Calculated properties

[r²SCAN] CsFeTi₂Te₂ (space group No. 123): volume = 29.2 Å3/atom
[r²SCAN+rVV10] CsMnFeP₂ (space group No. 67): volume = 22.7 Å3/atom
[r²SCAN] Eu2UP3 (space group Immm): volume = 24.9 Å3/atom
[PBE] LiBaAs (space group No. 194): volume = 27.5 Å3/atom
[r²SCAN] RhIrSi₂ (space group No. 11), treated as non-magnetic: volume = 13.9 Å3/atom
[HSE06] LiMg₄GaO₆ (space group No. 69): volume = 9.1 Å3/atom
[PBE] NaSrP (space group P63mc): volume = 25.7 Å3/atom
[r²SCAN] Sr₂Cr₂N₅ (space group No. 15): volume = 14.4 Å3/atom